- wurtzite zinc(II) oxide, Pt substituting for Zn (Pt_Zn), charge +1, spin 1/2, about Cs symmetry, nucleus: Zn with 4 O at 1.96 to 2.01 Å, 3.05 Å from the atom with the most spin, mean of 2 alike: PBEsol on HSE06 geometries (remark: the isotropic part lacks core polarization) isotropic hyperfine coupling constant of ⁶⁷Zn -4.15 MHz, axial hyperfine parameter b(⁶⁷Zn) (where A∥ = a + 2b) -0.99 MHz